Simulation summary

Task: estimate the r²SCAN result for a Si dangling bond (backed by three O) with added NH2 near the interface of SiO2 on Si(001) (d$_{int}$ = 3.1 Å (in a-SiO$_2$, from interface #1)) (remark: one site in one model; the site was built around H, so may be tight; a lower structure may be missing; not checked against measurements).
Answer: dissociation energy into the defect plus a free NH$_2$ radical (positive if bound), charge 0 conserved 5.25 eV, binding energy (positive if bound) relative to a free NH2 radical (Fermi level at the VBM of Si) 5.25 eV, binding energy (positive if bound) relative to a free NH2 radical (Fermi level at mid-gap of Si) 5.25 eV and binding energy (positive if bound) relative to a free NH2 radical (Fermi level at the CBM of Si) 5.25 eV

Task: estimate the r²SCAN result for a Si dangling bond (backed by one Ge, one O and one Si) with added NH2 near the interface of HfO2/SiO2 on Si0.75Ge0.25(001) strained to Si (0.6 Å beneath interface 1 in Si$_{0.75}$Ge$_{0.25}$, upper (001) Si$_{0.75}$Ge$_{0.25}$–SiO$_2$ interface) (remark: one site in one model; the site was built around H, so may be tight; a lower structure may be missing; not checked against measurements).
Answer: dissociation energy into the defect plus a free NH$_2$ radical (positive if bound), charge 0 conserved 3.94 eV, binding energy (positive if bound) relative to a free NH2 radical (Fermi level at the VBM of Si0.75Ge0.25) 3.94 eV, binding energy (positive if bound) relative to a free NH2 radical (Fermi level at mid-gap of Si0.75Ge0.25) 3.94 eV and binding energy (positive if bound) relative to a free NH2 radical (Fermi level at the CBM of Si0.75Ge0.25) 3.94 eV